First-principles data

With PBE, we obtain for the (10-10) surface of Zr2TiN3 (space group P-3m1) (10.9 Å film) (remark: doubtful: it includes the strain energy of another functional's geometry) a γ_surf of 2.53 J/m2.